Computed values

GaCoMn2 [F-43m] | WC (remark: doubtful: the run may have ended in a false, metastable or unconverged electronic or spin state) | density of states within about 0.2 eV of the Fermi energy 1.122 states/eV per atom | average electron speed at the Fermi level 2.174 10⁵ m/s | spin polarisation of the electronic states near the Fermi level -42.90 % | largest on-site spin moment 3.107 μ_B
AlCu2Sc3 [P4/mmm] | DFT (PBEsol) | B0 91 GPa
RbAgS [P4/nmm] | revTPSS | conduction-band effective mass 0.21 m₀
Zr3VC2N2 [R-3m] | MS-B86bl (remark: not the ground state; doubtful: it includes the strain energy of another functional's geometry) | formation energy from the elements -1.05 eV atom⁻¹